DFT (r2SCAN) run on ScRuSn (P-62m), (11-21) surface, slab: large finished: r²SCAN adsorption energy of H = -0.865 eV, DFT-r2SCAN CO adsorption energy = -2.42 eV, difference in adsorption energy (H minus CO) at the r2SCAN level = 1.55 eV
DFT (r2SCAN) run on TlPrS₂ (R3̄m) finished: modulus of elasticity in shear = 25 GPa, Young's modulus of elasticity = 63 GPa
DFT (r2SCAN) run on InAlTe₂ (I4/mcm) finished: volume = 31.3 Å^3/atom
DFT (r2SCAN) run on LaMo2SbO9 (C2/c) finished: magnetic moment = 0.00 μB/atom
DFT (r2SCAN) run on Li₁₁Nb₁₂O₃₆ (P1) finished: computed band gap E_g = 1.08 eV
G₀W₀@r²SCAN (with r²SCAN's spin-orbit coupling added) run on Tl₂SiS₃ (P1̄) finished: computed smallest direct gap from G0W0 with spin-orbit coupling = 3.09 eV, computed difference between the direct and fundamental band gaps (G0W0+SOC) = 0.10 eV
r²SCAN+rVV10 run on Ge₇Si₉ (P1) finished: E_f = 0.01 eV per atom
DFT-PBEsol run on Sc₄Sb₃S (Cmmm) finished: ρ = 5.30 g/cm^3, E_hull (compound itself excluded from the hull) = 57 meV/atom, DOS(E_F) = 0.33 per eV per atom
DFT (r2SCAN) run on TaMoC (C2/m) finished: bulk modulus B = 272 GPa
the study of a defect (r²SCAN+rVV10, against HSE06's band edges) run on AgIn₃Sb₂Te₂ (P4̄m2), Fe interstitial finished: ΔH_f of the defect at E_F = E_VBM + E_g/2 in its most favorable growth limit = 1.68 eV, midgap interstitial formation energy E_form relative to the elemental phase = 1.68 eV
DFT (r2SCAN) run on Mg₁₆Cd₇GeTe₈Se₁₆(111̄) slab (Pm) finished: γ_surf = 0.36 J/m²
DFT (r2SCAN) run on BiInS2 (P21/m), neutral Bi vacancy finished: change in net spin moment caused by a single vacancy = 0.00 μB